- gaseous AsMe2(NCO), name: (isocyanato)dimethylarsine: ωB97M-V//ωB97X-D3(BJ) ΔE for cation relaxation from the neutral equilibrium structure -0.55 eV
- gaseous MnCl(CO)3, name: tricarbonylchloromanganese: ωB97M-V//ωB97X-D3(BJ) ΔE for cation relaxation from the neutral equilibrium structure -2.34 eV, ΔE for anion relaxation from the neutral equilibrium structure -0.27 eV
- gaseous RuCl2Br, name: bromodichlororuthenium: ωB97M-V//ωB97X-D3(BJ) (remark: a ground state's spin is unsure) ΔE for cation relaxation from the neutral equilibrium structure -0.12 eV
- gaseous CF3CHFCF3, name: 1,1,1,2,3,3,3-heptafluoropropane: ωB97M-V//ωB97X-D3(BJ) ΔE for cation relaxation from the neutral equilibrium structure -1.20 eV
- gaseous AlH2(OSiH3), name: dihydrido(siloxo)aluminium: ωB97M-V//ωB97X-D3(BJ) ΔE for cation relaxation from the neutral equilibrium structure -0.25 eV
- gaseous C2F5CN, name: pentafluoropropionitrile: ωB97M-V//ωB97X-D3(BJ) (remark: DFT may falsely share the charge between the ion's pieces) change in the cation's energy on relaxing from the neutral's geometry (the cation is much stretched) -1.38 eV
- gaseous Hf(MeCp)(NMe2)3, name: tris(dimethylamido)(methylcyclopentadienyl)hafnium: ωB97M-V//ωB97X-D3(BJ) ΔE for cation relaxation from the neutral equilibrium structure -0.48 eV
- gaseous PdCp(allyl), name: (allyl)(cyclopentadienyl)palladium: ωB97M-V//ωB97X-D3(BJ) ΔE for cation relaxation from the neutral equilibrium structure -0.27 eV